Simulation summary

## InGaZnO$_{4}$ in P2/m, #10, nitrogen substituting for oxygen adjacent to aluminum substituting for gallium, with its cations ordered, in its lowest form at each charge
HSE results
remark: the pair may not be bound; not checked against measurements
ΔE^f (q = -1, E$_{F}$ = E$_{v}$, hydrostatic, ΔV/V$_{0}$ = -1.5%): -34 meV
ΔE^f (q = -1, E$_{F}$ = E$_{v}$, hydrostatic, ΔV/V$_{0}$ = +1.5%): 29 meV
ΔE$_{form}$ (-2% biaxial strain, (001) plane, q = -1, E$_{F}$ at VBM): 39 meV
ΔE$_{form}$ (+2% biaxial strain, (001) plane, q = -1, E$_{F}$ at VBM): -38 meV
ΔE$_{f}$ (q = -1, E$_{F}$ = E$_{VBM}$) at -1% strain under uniaxial stress along [100]: -5 meV
ΔE$_{f}$ (q = -1, E$_{F}$ = E$_{VBM}$) at +1% strain under uniaxial stress along [100]: 6 meV